Task: estimate the ωB97M-V//r2SCAN+rVV10 result for the reaction Al(CH3COO)* + 2 F* → Al vacancy + AlF2(CH3COO)(g) at a top Al atom (originally bonded to 6 F) on α-AlF3(01-12) at its sixfold site (1.92 nm² cell) (remark: not checked against measurements).
Answer: energy to desorb the etch product 6.33 eV

Task: estimate the RPBE//r2SCAN+rVV10 result for the reaction Zr(HCOO)3* + F* → Zr vacancy + ZrF(HCOO)3(g) at a top Zr atom (originally bonded to 6 F; already out on the surface, 6.4 Å from its lattice site) on fluorinated monoclinic ZrO2(-111) surface at a F coverage of 18.0 nm⁻² (1.33 nm² supercell with the surface rebuilt) (remark: not checked against measurements; includes a rearrangement of the surface; the surface has many rebuilt forms, and lower ones may exist; the surface is metastable, as it has a lower form).
Answer: energy to desorb the etch product 0.00 eV